Computed values

The band of the Si-H stretch of SiH bonded to three Si (4 modes per cell) beside the reacting site before the step BCl3(g) → BCl2* + Cl* (at two bonded surface atoms (bare Si and bare Si)) on otherwise hydrogen-terminated Si(110) surface (1.3 nm² cell) was studied in PBEsol (remark: not checked against measurements; rough, from few k-points), where its in-plane IR intensity per cell (x + y) equals 290 km/mol.
Within r2SCAN + Boltzmann transport, AlLuSi in Cmcm (remark: this method missed its lab check) is found to have an electrical resistivity due to phonon scattering at 373 K, current along a of 13.6 uOhm cm, a ρ_b(373 K), phonon-limited of 33.6 uOhm cm, a c-axis phonon-limited resistivity at 373 K of 17.5 uOhm cm and a phonon-limited electrical resistivity at 373 K, averaged over directions of 18.7 uOhm cm.
A Zn atom (bonded to 4 O; 3.90 Å from the defect) at an O vacancy holding two H (charge 0; as two H on metals; the missing O was bonded to 4 Zn; nearest metals Zn at 1.7 Å, Zn at 2.0 Å, Zn at 2.5 Å, Zn at 3.1 Å and Zn at 3.4 Å) in non-crystalline In-Zn oxide of metal composition In:Zn = 1:3 was studied in r2SCAN (remark: such values missed their lab check; a learned potential made the glass; includes a lasting rearrangement of the glass), where its ⁶⁷Zn NQCC (C_Q) equals -23.6 MHz and its asymmetry η_Q of the quadrupole coupling tensor equals 0.12.
Within ωB97X-D3(BJ), gaseous TaH2(GeH3)Cp2 is found to have a permanent dipole moment of 5.37 D.
Within HSE06, Ga on As's site next to interstitial Li in zinc-blende GaAs in F-43m (in its lowest form at each charge) is found to have an acceptor ionization energy (0/-1) of 0.41 eV, a pressure coefficient of ε(0/-1) − E_V of -1 meV/GPa and a pressure coefficient of E_C − ε(0/-1) of 118 meV/GPa.
Ni_{i} in monoclinic HfO2 in P21/c (net spin 0 μB at charge +2 and 1 μB at charge +1) was studied in HISS + one-dimensional multiphonon theory with HSE06 coupling (remark: a lower electronic state was found; other routes probably dominate; depends on where the coupling is taken; such values missed their lab check badly, and real capture can be far faster), where its σ_n (direct multiphonon, 300 K, q = +2) equals 2.3e-23 cm².
An O atom (neighbours Zn at 1.95 Å (which has 4 O), In at 2.09 Å (5 O), In at 2.16 Å (6 O), In at 2.23 Å (5 O); 2.56 Å from the defect) at an O vacancy holding one H (charge +1; as H on metal; the missing O was bonded to 3 In and 1 Zn; nearest metals Zn at 1.8 Å, In at 2.2 Å, In at 2.3 Å, In at 2.8 Å and In at 2.9 Å) in amorphous In-Zn oxide (In:Zn = 1:1) was studied in HSE06 on r2SCAN geometries (remark: such values missed their lab check; a learned potential made the glass), where its ¹⁷O NMR quadrupolar coupling parameter C_Q equals -1.94 MHz and its asymmetry η_Q of the quadrupole coupling tensor equals 0.82.
An O atom (of a hydroxyl; neighbours In at 2.23 Å (which has 6 O), In at 2.24 Å (6 O), Zn at 2.34 Å (6 O); H at 0.974 Å; 0.97 Å from the defect) at interstitial H (charge +1; as a hydroxyl; nearest metals In at 2.4 Å, Zn at 2.5 Å, Zn at 2.6 Å, In at 2.6 Å and In at 2.6 Å) in amorphous phase of In-Ga-Zn-O with 3:1:1 cation stoichiometry (1 eV broadening, energy scale calibrated to ZnO's measured peak) was studied in LAK with a full core hole on r2SCAN geometries (remark: not checked against measurements; a learned potential made the glass), where its absolute height of the 1st of 2 peaks in the oxygen K-edge absorption spectrum equals 1.29 Mb and its O K-edge XANES peak height (absolute cross section, 2nd of 2 peaks) equals 1.11 Mb.
polar orthorhombic (Pca21) Hf0.5Zr0.5O2 ((011) film at -1% biaxial strain, one quasi-random Hf16Zr16O64 cell, uniform polarization reversal with the polar and spacer layers swapping roles) was studied in r2SCAN+rVV10 (remark: not checked against measurements), where its ferroelectric switching barrier equals 59.4 meV per formula unit, its P_sp (half the switching charge along c) equals 55.7 μC cm⁻² and its out-of-plane component of the spontaneous polarization (P_s) equals 39.7 μC cm⁻².
the protonolysis reaction Ta(CH3O)2Cl3(g) + CH3OH(g) → Ta(CH3O)3Cl2(g) + HCl(g) was studied in PW6B95-D3(BJ)//ωB97X-D3(BJ) (remark: the same calculation in ωB97M-V missed its lab check on activation energies), where its singlet TS enthalpy relative to isolated reactants (T = 298 K) equals -2.4 kJ mol⁻¹.
The Os–vacancy pair moving on the N sublattice in AlN2Ti in I41/amd (an ordered alloy) was studied in PBEsol on r2SCAN geometries (remark: the same calculation in r2SCAN missed its lab check), where its Q at fixed vacancy concentration equals 2.21 eV.
Within HSE06-D3(BJ)//r2SCAN+rVV10 with a ωB97M-V cluster correction, the etch step (*Ge)2(*GeH)GeH + NF2(g) → (*Ge)2(*GeH)Ge• + NHF2(g) (NF2• taking H) on H-terminated Ge(100)-(2×1) (one H per dimer atom) (1.28 nm² cell) (remark: not checked against measurements) is found to have a pre-reaction adsorption energy (negative = favorable) of -0.12 eV, a reaction energy from separated reactants to separated products of -0.23 eV, a reaction energy from separated reactants to adsorbed products of -0.43 eV and a desorption energy of the gas-phase product of 0.20 eV.
Within RPBE//rev-vdW-DF2, the reaction AlH(Cp)* → AlH* + (Cp)* on Al/Cu-terminated η2-CuAl(001) (axes b < c < a) is found to have an E_TS − E_IS, with the adsorbed reactant as initial state of 0.44 eV.
Within RPBE//rev-vdW-DF2, adsorbed NH2N on Ir(100) (remark: the same calculation in rev-vdW-DF2 missed its lab check) is found to have a ΔE_f [NH3(g)/H2(g) reference] of 1.51 eV.
Within HSE06 ΔSCF on r2SCAN+rVV10 geometries, an O atom (bonded to Mo, and to Zn of the surface; one of 2 alike) of intact adsorbed MoO2Cl2 on fluorinated wurtzite-phase ZnO(10-10) carrying 11.9 F/nm² (coverage 0.75 per nm²) (remark: its lab check passed, but had no case like this; the surface is metastable, as it has a lower form; partly dissociated, with a bond stretched by over 18%; at best metastable, as a reacted form is lower; a bond of the surface opens) is found to have a BE(O 1s) relative to E_vac of the surface prior to adsorption (single-line experimental calibration) of 537.77 eV and an oxygen 1s core-electron binding energy shift (ΔCEBE) from the same level in the substrate of 0.52 eV.
Within HSE06, Cr on Ge's site in Ge4SeS3 in P-1 (an ordered alloy, on the 2i site with 2 S + 1 Se neighbours at a mean 2.48 Å, with the pure elements as reservoirs) (remark: a hybrid suits this metal reservoir poorly; not checked against measurements) is found to have a formation energy with the Fermi level at midgap of -0.92 eV, a most stable charge state with the Fermi level at midgap of 0.00 e, an energy of formation for net charge +1 with the electron chemical potential at the VBM of -0.96 eV, an energy of formation for net charge 0 with the electron chemical potential at the VBM of -0.92 eV, an energy of formation for net charge -1 with the electron chemical potential at the VBM of 0.54 eV and an energy of formation for net charge -2 with the electron chemical potential at the VBM of 2.04 eV.
An O atom (bonded to 3 Ga; 2.84 Å from the defect) at an O vacancy (charge +2; the missing O was bonded to 3 Ga; nearest metals Ga at 2.4 Å, Ga at 2.7 Å, Ga at 2.9 Å, Ga at 3.3 Å and Ga at 3.5 Å) in amorphous phase of In-Ga-Zn-O with 1:4:1 cation stoichiometry was studied in r2SCAN (remark: not checked against measurements; a learned potential made the glass; without the cell's charged background, about 0.2 eV higher per unit of positive charge; with the core hole its sign may differ), where its initial-state O 1s core-level shift (CLS) from the mean O binding energy in the defect-free film equals -0.09 eV and its initial-state O 1s core-level binding energy shift relative to the same atom in the defect-free structure equals 0.07 eV.
Within LAK on r2SCAN geometries, a Ga atom (neighbours O at 1.85, 1.85, 1.85 and 1.90 Å; nearest metal In at 2.95 Å; 2.27 Å from the defect) at an O vacancy with one H 3.9 Å away (charge 0; as H on metal; the missing O was bonded to 1 In and 2 Ga; the metals nearest to the vacant site are Ga at 1.8 Å, In at 1.8 Å, Ga at 2.3 Å, In at 3.3 Å and Ga at 3.5 Å) in amorphous In-Ga oxide (In:Ga = 1:5) (remark: not checked against measurements; a learned potential made the glass; the isotropic part lacks core polarization; this form is never the stable one in HSE06) is found to have an isotropic hyperfine parameter for ⁶⁹Ga of -37.5 MHz, a smallest-magnitude principal component of the ⁶⁹Ga HFC tensor of -33.5 MHz, a principal ⁶⁹Ga hyperfine coupling constant of intermediate magnitude of -39.3 MHz and a principal ⁶⁹Ga hyperfine coupling constant of largest magnitude of -39.8 MHz.
The Si_{Ge}–Al_{Ge} complex in alpha-quartz GeO2 (charge -1, C1 symmetry, local vibrational mode: the highest of 11, mainly a stretch of O-Si) was studied in r2SCAN, where its mode kinetic energy fraction on O at 1.59 Å from the defect's Si equals 0.65, its KE(defect Si)/KE(mode) equals 0.28 and its tilt of the defect Si atom's oscillation direction away from the c-axis equals 37 °.
AlF3 adsorbed on Rh(100) was studied in detailed balance with unit sticking on rev-vdW-DF2 (remark: this method missed its lab check on binding energies), where its log10 k_des (s⁻¹) at 200 °C equals 2.3, its log10 k_des (s⁻¹) at 300 °C equals 4.6 and its log10 k_des (s⁻¹) at 400 °C equals 6.1.
Within HSE06 on r2SCAN geometries, an extra Rh atom in amorphous Ta3N5 (charge +3, mean over cells) (remark: not checked against measurements; a learned potential made the glass; charge or spin leaves the guest in some cells; a lower path may be missing) is found to have a migration energy barrier to a distance of 10 Å, referenced to the lowest site of 3.03 eV.
an isolated Au adatom on strained Ru(0001) (in-plane ε_xx = ε_yy = −1.5%) was studied in r2SCAN+rVV10 (remark: the program warned about an electronic state), where its hcp versus fcc hollow energy difference, hcp minus fcc equals -0.011 eV.
Within HISS, Ge on Si's site next to Sn on Si's site in α-quartz SiO2 in P3221 (net spin 0 μB at charge 0 and 1 μB at charge -1) (remark: the same atoms are lower as another defect) is found to have a mass-weighted structural difference ΔQ = (Σ m_i ΔR_i²)^½ between charge states 0 and -1 of 5.96 amu^½ Å and a largest atomic displacement between the 0 and -1 charge states of 0.67 Å.
Within LAK on r2SCAN geometries, a Zn atom (bonded to 5 O at 2.02 to 2.17 Å) in amorphous In-Ga-Zn oxide (In:Ga:Zn = 2:3:1) (defect-free, quenched sample 5) (remark: such values missed their lab check; a learned potential made the glass) is found to have a ⁶⁷Zn NQCC (C_Q) of -9.1 MHz.
the reaction CH3CH(CH2)CH3* → CH3C(CH2)CH3* + H* on Al-terminated Ni2Al3(10-11) was studied in rev-vdW-DF2 (remark: this method missed its lab check; the barrier may be too low, as DFT didn't follow the whole path), where its E_TS − E_IS, with the adsorbed reactant as initial state equals 0.89 eV.
Within r2SCAN on HSE06 geometries, Co on C's site in C in Fd-3m (charge -1, spin 1, about C3v symmetry, nucleus: C with 4 C at 1.51 to 1.55 Å, 2.6 Å from the atom with the most spin, mean of 3 alike) (remark: in a test radical the isotropic part was over 25% off the all-electron value) is found to have a ¹³C Fermi contact term a of 5.81 MHz and an anisotropic ¹³C HFC A_aniso (A∥ = A_iso + 2A_aniso) of 0.94 MHz.
Within r2SCAN+rVV10, a bilayer of GaSe-type GaInS2 (S-Ga-In-S from the bottom) on HfSe2 midway between AbC AbbA and AbC BccB stacking (sites lettered from the bottom, anions in capitals, strained to a common lattice) (remark: not checked against measurements) is found to have an energy relative to AbC AbbA stacking of 21.97 meV per unit cell, a van der Waals gap (distance between facing atomic planes) of 3.266 Å and an out-of-plane potential difference (top minus bottom, in vacuum) of -357.8 mV.
Zn_{Zr} in monoclinic O2Zr in P21/c (net spin 0 μB at charge 0 and 1 μB at charge -1) was studied in HISS (remark: one charge is never the lowest (negative U); one vibration describes it poorly; the host also self-traps holes; from an extrapolated curve; such barriers missed their lab check, and real ones can be far lower), where its Marcus barrier for hole capture in charge state -1 equals 0.25 eV.
Within r2SCAN+rVV10//rev-vdW-DF2, ZrBr adsorbate on D0₂₃-type ZrAl3(110), Al termination (remark: the same calculation in rev-vdW-DF2 missed its lab check) is found to have a ΔE_f (vs. Zr(s), HBr(g), H2(g)) of -2.33 eV.
Within harmonic transition-state theory on rev-vdW-DF2, the reaction MoOCl4* → MoCl4* + O* on Mo(110) precovered with 5.3 CO per nm² (1.12 nm² cell) (remark: this method missed its lab check on clean surfaces' barriers; the saddle has no imaginary mode on a rigid slab; the layer rearranges into a higher form than its reference, and a lower one may exist; any barrier to entering the layer is left out; may be too fast, as any rise to the separated fragments isn't counted; further bonds break past the saddle) is found to have a base-10 logarithm of the reaction probability per incident gas molecule at 300 °C, if not blocked by the layer of 0.0.
Within r2SCAN, a free-standing 1.11 nm thick (001) film of NiSi in Pnma (16 atomic layers, both faces Si-terminated and cut 0.59 Å above the next Ni layer, with 5.9 H atoms/nm² adsorbed in an ordered layer on the top face, 300 K, current along [010], by projection on atomic spheres) is found to have a relative contribution of adsorbed hydrogen to the ballistic conductance of 0.3 %, a ballistic conductance projected onto layer 1 from the top (Si), normalised to the total of 2.7 %, a ballistic conductance projected onto layer 2 from the top (Ni), normalised to the total of 11.4 %, a ballistic conductance projected onto layer 3 from the top (Ni), normalised to the total of 7.4 %, a ballistic conductance projected onto layer 4 from the top (Si), normalised to the total of 1.9 % and a ballistic conductance projected onto layer 5 from the top (Si), normalised to the total of 2.2 %.
Within HSE06 ΔSCF on r2SCAN geometries, the nearest metal to an H on metal at an O vacancy holding two H (charge +2) in amorphous In-Ga oxide (In:Ga = 3:1) (remark: not checked against measurements; a learned potential made the glass; some sites include a lasting rearrangement of the glass) is found to have a 1σ width of the Ga 2p core-level shift (CLS) distribution for the 5 sites where that species is Ga of 0.29 eV.